Calculated properties

At the rev-vdW-DF2 level, the transition state for diffusion of O into the Al/Sc-terminated Al3Sc(111) surface (the most weakly bound atom of an adsorbed layer of 10.3 O atoms/nm² (9 per cell), with the others left on the surface, between its most stable site on the surface and that up to 2.15 Å deep) (remark: the layer reconstructs the surface, and other reconstructions may be lower) shows a magnitude of the largest host-atom displacement from all O in the simulation cell of 1.89 angstrom and a host deformation energy E_def (per cell, all O atoms combined) of 3.95 eV.